Calculated properties

| Compound | Symmetry | Functional | DOS within ~0.2 eV of E_F [states/eV per atom] | Largest local magnetic moment (spin contribution) [μB] | Maximum absolute local orbital moment [μB] |
|---|---|---|---|---|---|
| Co2NiIn | P4/mmm | PBEsol+SOC | 1.394 | 1.499 | 0.100 |